crystal, space group, functional, result
Li₂PbGeS₄, "I4̄2m, No. 121", r2SCAN, electron effective mass 0.47 m₀
LaYGaAl, "F4̄3m, No. 216", r2SCAN, average interband dielectric loss factor ε″ over the 800–2500 nm band 29
samsonite (Ag₄MnSb₂S₆), -, r2SCAN, electron effective mass 0.61 m₀
ordered SnTe₀.₈Se₀.₂, "I4/mmm, No. 139", r2SCAN+rVV10, electric field gradient (EFG) Vzz at selenium nuclei 2.20 ×10²¹ V/m²; Se quadrupolar asymmetry parameter ηQ 0.00
VCoGa5, P4/mmm, r2SCAN+SOC, magnetocrystalline anisotropy constant -0.088 MJ/m³; magnetic anisotropy energy (MAE) -0.057 meV per magnetic atom
Ti4O7, P1, r2SCAN+U, C45 -0.5 GPa; C46 4.4 GPa; C56 -8.8 GPa
Sr2CdZn4Sn3, P-4m2, r2SCAN, Re εr at 633 nm wavelength 8.7; ε2 at 633 nm 26
Rb₂HAsO₄·6H₂O, "Cc, No. 9", r2SCAN shifted to the HSE06 gap, "direct absorption onset at α = 1 μm⁻¹ 6.87 eV; computed onset energy in excess of the band gap Eg 0.68 eV; direct absorption onset at α = 10 μm⁻¹ 7.42 eV; linear absorption coefficient (direct transitions, 589 nm) 0.00 per μm; maximum theoretical PV efficiency for a 0.5-micrometer-thick absorber (direct absorption only) 0.0 %"
Y₄PtAg₃, "P4/mmm, No. 123", r2SCAN, ΔHf -0.6 eV atom⁻¹
Cs₃Pm₃PaS₈, "R3̄m, No. 166", r2SCAN+rVV10, V/N 32 Å³ per atom
Y2AuIn, Amm2, r2SCAN, Re εr at 633 nm wavelength -6.0; ε2 at 633 nm 15
In₂Ta₃Te₆, "R32, No. 155", r2SCAN+rVV10, bulk elastic modulus 43 GPa
Y₂Pt₄Ga₅, "Fmmm, No. 69", r2SCAN, imaginary part of the interband dielectric function at 3 eV 13; imaginary part of the interband dielectric function at 5 eV 7.8
ordered Mg₁.₅Zn₁.₅Ga₄, "Immm, No. 71", r2SCAN, "unscreened free-carrier plasma energy ħω_p 6.42 eV; minimum principal-axis bare plasma energy ħω_p,min 5.86 eV; lowest bulk plasmon energy 13.64 eV; localized surface plasmon resonance quality factor −ε1/ε2 at 633 nm 0.58; αs (opaque sample) 23 %; visible light transmission (VLT) through a 10 nm film 9 %"
Ba₂AlS₄, "P1̄, No. 2", r2SCAN+rVV10, effective hole mass along a direction 3 degrees from the crystallographic b axis 0.98 m₀; m* of holes at 3° from the normal to (100) 1.5 m₀
BeCoI₄, "I4̄, No. 82", r2SCAN+U+rVV10 shifted to the HSE06 gap, refractive index in the long-wavelength limit 2.06; clamped-ion dielectric permittivity ε(∞) 4.24; n at 589 nm 2.14; double refraction at long wavelengths 0.002; Δn at 589 nm 0.007; V-number 15